{"compound": "a-HfO₂–crystalline Mo₃ZrN₄ interface, with 4.5 O/nm² at the interface", "method": "r2SCAN with HSE06 band edges", "remark": "a learned potential made the glass; doubtful", "p-SBH [eV]": 2.925}
{"compound": "a-Al₂O₃–crystalline V₃TaN₄ interface, with 2 O/nm² at the interface", "method": "r2SCAN with HSE06 band edges", "remark": "a learned potential made the glass; doubtful", "p-SBH [eV]": 3.88}
{"compound": "a-HfO₂–Zr₃Pd interface", "method": "r2SCAN with HSE06 band edges", "remark": "a learned potential made the glass; doubtful", "p-SBH [eV]": 4.379}
{"compound": "BiS₂(101̄) covered by TiAlN₂(001) [rock salt (100)]", "method": "r2SCAN+rVV10 with HSE06 band edges", "remark": "this method failed a lab check: a barrier's change between two metals on one substrate", "p-SBH [eV]": 0.70}
{"compound": "a-HfSiO₄–Ni₃Co interface", "method": "r2SCAN with HSE06 band edges", "remark": "a learned potential made the glass; doubtful", "p-SBH [eV]": 4.275}
{"compound": "amorphous Lu0.8B0.2O1.5 on GaN", "method": "r2SCAN with hybrid band edges", "remark": "a learned potential made the glass", "VBO (barrier for holes) [eV]": 1.011}
{"compound": "1L BiOBr/Pt(111) interface", "method": "r2SCAN+rVV10 with HSE06 band edges", "remark": "this method failed a lab check: a barrier's change between two contacts, against spectra", "p-SBH [eV]": 2.952}
{"compound": "a-ZrO₂–Ni₃Sn interface", "method": "r2SCAN with HSE06 band edges", "remark": "a learned potential made the glass; doubtful", "p-SBH [eV]": 3.626}